Computed values

r2SCAN meta-GGA run on rhombohedral Ca4N2BrF in R-3m, no. 166 finished: shear modulus = 43 GPa, Young's modulus = 106 GPa
r2SCAN meta-GGA run on tetragonal Al8Cr4Er in I4/mmm, no. 139 finished: shear modulus = 87 GPa, Young's modulus = 202 GPa
r2SCAN meta-GGA run on tetragonal CoFe4V in P4/mmm, no. 123 finished: shear modulus = 95 GPa, Young's modulus = 240 GPa
r2SCAN+rVV10 run on stibnite-type BiSbSe3 finished: shear modulus = 15 GPa, Young's modulus = 39 GPa
r2SCAN meta-GGA run on cubic AuNi4Sc in F-43m, no. 216 finished: shear modulus = 85 GPa, Young's modulus = 219 GPa
r2SCAN meta-GGA run on VSn2 in Fddd finished: shear modulus = 51 GPa, Young's modulus = 123 GPa
r2SCAN meta-GGA run on hexagonal Sn4Ga2Mn6Tm in P6/mmm, no. 191 finished: shear modulus = 55 GPa, Young's modulus = 131 GPa
r2SCAN+U run on triclinic Fe2Li2Si3O10 in P1, no. 1 finished: shear modulus = 33 GPa, Young's modulus = 84 GPa
r2SCAN meta-GGA run on orthorhombic Sc2Se3 in Fddd, no. 70 finished: shear modulus = 35 GPa, Young's modulus = 87 GPa
r2SCAN meta-GGA run on tetragonal Ta2ZrN in P4/nmm, no. 129 finished: shear modulus = 81 GPa, Young's modulus = 216 GPa
r2SCAN meta-GGA run on rhombohedral Fe2Pr5B6 in R-3m, no. 166 finished: shear modulus = 54 GPa, Young's modulus = 127 GPa
r2SCAN meta-GGA run on cubic Mn4C in Pm-3m, no. 221 finished: shear modulus = 94 GPa, Young's modulus = 216 GPa